{"compound": "Sr2SnMnO6", "space_group": "P-3m1", "method": "DFT-PBEsol", "remark": "not the ground state", "crystallographic density D_x [g/cc]": 5.329, "nearest-neighbor distance averaged over all atoms [Å]": 2.053, "lattice parameter along the a axis [Å]": 5.544, "unit-cell parameter c [Å]": 5.209, "average distance from the Sn site to its 6 nearest neighbors [Å]": 2.084}
{"compound": "SiGe5P8", "space_group": "Cc", "method": "DFT-PBEsol", "crystallographic density D_x [g/cc]": 3.643, "nearest-neighbor distance averaged over all atoms [Å]": 2.301, "lattice parameter along the a axis [Å]": 9.882, "cell length b [Å]": 16.73, "unit-cell parameter c [Å]": 7.047, "lattice parameter β (conventional cell) [degrees]": 90.69}
{"compound": "WPt", "space_group": "Pmma", "method": "DFT-r2SCAN", "crystallographic density D_x [g/cc]": 20.55, "nearest-neighbor distance averaged over all atoms [Å]": 2.741, "lattice parameter along the a axis [Å]": 4.491, "cell length b [Å]": 2.741, "unit-cell parameter c [Å]": 4.973, "average distance from the Pt site to its 12 nearest neighbors [Å]": 2.788}
{"compound": "diamond cubic Si", "space_group": "Fd-3m", "method": "DFT (LDA)", "crystallographic density D_x [g/cc]": 2.369, "nearest-neighbor distance averaged over all atoms [Å]": 2.338, "lattice parameter along the a axis [Å]": 5.401, "average distance from the Si site to its 4 nearest neighbors [Å]": 2.338, "experiment": "density 2.32 g/cm³ (diamond, 295 K), a = 5.431 Å (crystalline)"}
{"compound": "LiPSe2", "space_group": "Cm", "method": "DFT (LDA)", "crystallographic density D_x [g/cc]": 4.363, "nearest-neighbor distance averaged over all atoms [Å]": 2.349, "lattice parameter along the a axis [Å]": 5.262, "cell length b [Å]": 5.185, "unit-cell parameter c [Å]": 5.475, "lattice parameter β (conventional cell) [degrees]": 93.50}
{"compound": "c-BN", "system": "+1.2% uniaxial deformation along [110]", "method": "DFT-PBE", "crystallographic density D_x [g/cc]": 3.429, "nearest-neighbor distance averaged over all atoms [Å]": 1.569, "shortest B–neighbor distance in the first coordination shell [Å]": 1.569, "d_max from B to its first coordination shell [Å]": 1.581, "strain averaged over the two transverse directions [%]": -0.127, "experiment": "unstrained BN (cubic (β), F-43m): density 3480 kg/m³"}
{"compound": "BaCaSn2O6", "space_group": "Amm2", "method": "DFT-PBEsol", "crystallographic density D_x [g/cc]": 6.233, "nearest-neighbor distance averaged over all atoms [Å]": 2.148, "lattice parameter along the a axis [Å]": 4.103, "cell length b [Å]": 8.060, "unit-cell parameter c [Å]": 8.230, "average distance from the Sn site to its 5 nearest neighbors [Å]": 2.053}
{"compound": "NbWO5", "space_group": "Amm2", "method": "DFT-PBEsol", "crystallographic density D_x [g/cc]": 6.287, "nearest-neighbor distance averaged over all atoms [Å]": 1.914, "lattice parameter along the a axis [Å]": 3.825, "cell length b [Å]": 3.806, "unit-cell parameter c [Å]": 12.95, "average distance from the Nb site to its 5 nearest neighbors [Å]": 1.943}
{"compound": "TiMo2B6", "space_group": "R-3m", "method": "DFT-PBE", "crystallographic density D_x [g/cc]": 6.457, "nearest-neighbor distance averaged over all atoms [Å]": 1.948, "lattice parameter along the a axis [Å]": 5.268, "unit-cell parameter c [Å]": 9.778, "average distance from the Mo site to its 12 nearest neighbors [Å]": 2.395}
{"compound": "AlGa4PAs4", "space_group": "Cm", "method": "DFT-PBE", "crystallographic density D_x [g/cc]": 4.577, "nearest-neighbor distance averaged over all atoms [Å]": 2.446, "lattice parameter along the a axis [Å]": 13.35, "cell length b [Å]": 4.031, "unit-cell parameter c [Å]": 9.862, "lattice parameter β (conventional cell) [degrees]": 119.5}
{"compound": "Zn4P3", "space_group": "R-3m", "method": "rev-vdW-DF2", "crystallographic density D_x [g/cc]": 5.040, "nearest-neighbor distance averaged over all atoms [Å]": 2.448, "lattice parameter along the a axis [Å]": 3.727, "unit-cell parameter c [Å]": 29.12, "average distance from the Zn site to its first coordination shell [Å]": 2.533}
{"compound": "TaVNb2O10", "space_group": "Cm", "system": "under an applied pressure of 10 GPa", "method": "DFT-r2SCAN", "crystallographic density D_x [g/cc]": 5.870, "nearest-neighbor distance averaged over all atoms [Å]": 1.841, "shortest V–neighbor distance in the first coordination shell [Å]": 1.704, "d_max from V to its first coordination shell [Å]": 2.020, "relative volume change [%]": -12.09}
{"compound": "Ti3Co3SiGe2", "space_group": "P-62c", "method": "DFT-PBE", "crystallographic density D_x [g/cc]": 6.739, "nearest-neighbor distance averaged over all atoms [Å]": 2.432, "lattice parameter along the a axis [Å]": 6.108, "unit-cell parameter c [Å]": 7.531}
{"compound": "LiRh2Sn", "space_group": "Fm-3m", "method": "DFT-PBEsol", "crystallographic density D_x [g/cc]": 9.620, "nearest-neighbor distance averaged over all atoms [Å]": 2.649, "lattice parameter along the a axis [Å]": 6.117, "average distance from the Rh site to its 8 nearest neighbors [Å]": 2.649}
{"compound": "Ga3AlSb4", "space_group": "P1", "system": "Cm site ordering, fraction of unlike pairs = 42%", "method": "DFT-PBEsol", "crystallographic density D_x [g/cc]": 5.236, "nearest-neighbor distance averaged over all atoms [Å]": 2.645}
{"compound": "SrTi2SnO6", "space_group": "R32", "method": "DFT-PBE", "crystallographic density D_x [g/cc]": 5.418, "nearest-neighbor distance averaged over all atoms [Å]": 2.099, "lattice parameter along the a axis [Å]": 5.575, "unit-cell parameter c [Å]": 13.60, "average distance from the Sn site to its 3 nearest neighbors [Å]": 2.566}
{"compound": "In4P3N", "space_group": "P-43m", "method": "DFT-PBE", "crystallographic density D_x [g/cc]": 4.992, "nearest-neighbor distance averaged over all atoms [Å]": 2.381, "lattice parameter along the a axis [Å]": 5.732, "average distance from the In site to its first coordination shell [Å]": 2.275}
{"compound": "B20 MnSi", "system": "+2% uniaxial deformation along [110]", "method": "DFT-PBE", "crystallographic density D_x [g/cc]": 5.872, "nearest-neighbor distance averaged over all atoms [Å]": 2.294, "shortest Si–neighbor distance in the first coordination shell [Å]": 2.281, "d_max from Si to its first coordination shell [Å]": 2.855, "strain averaged over the two transverse directions [%]": -0.432, "experiment": "unstrained MnSi (FeSi type, P213): density 5.815 g/cm³"}
{"compound": "AuTlO2", "space_group": "P4mm", "method": "rev-vdW-DF2", "crystallographic density D_x [g/cc]": 11.63, "lattice parameter along the a axis [Å]": 4.217, "unit-cell parameter c [Å]": 3.478, "average distance from the Tl site to its 4 nearest neighbors [Å]": 2.579}
{"compound": "cubic BaTiO3", "space_group": "Pm-3m", "method": "DFT-PBE", "crystallographic density D_x [g/cc]": 5.919, "nearest-neighbor distance averaged over all atoms [Å]": 2.182, "lattice parameter along the a axis [Å]": 4.029, "average distance from the Ba site to its 12 nearest neighbors [Å]": 2.849, "experiment": "density 6.02 g/cm³ (cubic), a = 4 Å (cubic perovskite, approximate)"}
{"compound": "CaPbCl4", "space_group": "P4/nmm", "method": "rev-vdW-DF2", "crystallographic density D_x [g/cc]": 4.088, "nearest-neighbor distance averaged over all atoms [Å]": 2.793, "lattice parameter along the a axis [Å]": 5.406, "unit-cell parameter c [Å]": 10.81, "average distance from the Pb site to its 5 nearest neighbors [Å]": 2.815}
{"compound": "SrHfO3", "space_group": "Cmcm", "method": "DFT-PBE", "crystallographic density D_x [g/cc]": 7.504, "nearest-neighbor distance averaged over all atoms [Å]": 2.195, "lattice parameter along the a axis [Å]": 8.179, "cell length b [Å]": 8.266, "unit-cell parameter c [Å]": 8.225, "smallest separation between any hafnium atom and another atom [Å]": 2.085, "experiment": "SrHfO3 (orthorhombic perovskite, Pnma): density 7.6 g/cm³"}
{"compound": "FeGaO3", "space_group": "R32", "method": "DFT-PBEsol", "remark": "not the ground state", "crystallographic density D_x [g/cc]": 5.801, "nearest-neighbor distance averaged over all atoms [Å]": 1.942, "lattice parameter along the a axis [Å]": 5.044, "unit-cell parameter c [Å]": 13.53, "average distance from the Ga site to its 6 nearest neighbors [Å]": 2.006, "experiment": "FeGaO3 (orthorhombic, Pna21): density 5.53 g/cm³ (single crystal, X-ray density, Ga(2-x)Fe(x)O3 with x near 1, X-ray diffraction)"}
{"compound": "CdHgSe2", "space_group": "R3m", "method": "DFT-PBEsol", "crystallographic density D_x [g/cc]": 6.830, "nearest-neighbor distance averaged over all atoms [Å]": 2.646, "lattice parameter along the a axis [Å]": 4.330, "unit-cell parameter c [Å]": 21.15, "smallest separation between any mercury atom and another atom [Å]": 2.656}
{"compound": "GaB3N2Sb2", "space_group": "Pmm2", "method": "rVV10", "crystallographic density D_x [g/cc]": 4.844, "nearest-neighbor distance averaged over all atoms [Å]": 1.708, "lattice parameter along the a axis [Å]": 3.428, "cell length b [Å]": 6.322, "unit-cell parameter c [Å]": 5.911, "average distance from the Sb site to its first coordination shell [Å]": 2.205}
{"compound": "cubic BAs", "space_group": "F-43m", "method": "DFT-r2SCAN", "crystallographic density D_x [g/cc]": 5.194, "nearest-neighbor distance averaged over all atoms [Å]": 2.072, "lattice parameter along the a axis [Å]": 4.786, "average distance from the As site to its 4 nearest neighbors [Å]": 2.072, "experiment": "density 5.22 g/cm³, a = 4.776 Å (zincblende, 298 K)"}
{"compound": "CdZnS2", "space_group": "P3m1", "method": "DFT-PBEsol", "crystallographic density D_x [g/cc]": 4.580, "nearest-neighbor distance averaged over all atoms [Å]": 2.373, "lattice parameter along the a axis [Å]": 3.938, "unit-cell parameter c [Å]": 6.532, "average distance from the S site to its 4 nearest neighbors [Å]": 2.428}
{"compound": "InVS2Se2", "space_group": "P3m1", "method": "PBE+D3(BJ)", "crystallographic density D_x [g/cc]": 5.245, "nearest-neighbor distance averaged over all atoms [Å]": 2.528, "lattice parameter along the a axis [Å]": 3.404, "unit-cell parameter c [Å]": 12.24, "average distance from the In site to its 6 nearest neighbors [Å]": 2.666}
{"compound": "Sc2AlBi3", "space_group": "P-6m2", "method": "DFT-PBEsol", "crystallographic density D_x [g/cc]": 7.746, "nearest-neighbor distance averaged over all atoms [Å]": 2.964, "lattice parameter along the a axis [Å]": 4.275, "unit-cell parameter c [Å]": 10.07, "average distance from the Bi site to its 6 nearest neighbors [Å]": 2.986}
{"compound": "InGa2As2Bi", "space_group": "P3m1", "method": "DFT-PBE", "crystallographic density D_x [g/cc]": 5.889, "nearest-neighbor distance averaged over all atoms [Å]": 2.609, "lattice parameter along the a axis [Å]": 4.279, "unit-cell parameter c [Å]": 10.90, "average distance from the Bi site to its 4 nearest neighbors [Å]": 2.844}
{"compound": "CdF2", "space_group": "Pnnm", "method": "rev-vdW-DF2", "crystallographic density D_x [g/cc]": 5.361, "nearest-neighbor distance averaged over all atoms [Å]": 2.223, "lattice parameter along the a axis [Å]": 5.117, "cell length b [Å]": 5.125, "unit-cell parameter c [Å]": 3.553, "average distance from the Cd site to its 2 nearest neighbors [Å]": 2.223, "experiment": "CdF2 (Fm-3m): density 6.33 g/cm³ (298 K)"}
{"compound": "cubic NaTaO3", "space_group": "Pm-3m", "method": "DFT-PBE", "crystallographic density D_x [g/cc]": 6.677, "nearest-neighbor distance averaged over all atoms [Å]": 2.150, "lattice parameter along the a axis [Å]": 3.972, "average distance from the Na site to its 12 nearest neighbors [Å]": 2.808, "experiment": "a = 3.929 Å (cubic perovskite); NaTaO3 (perovskite type, Pnma): density 7.119 g/cm³ (X-ray cell volume)"}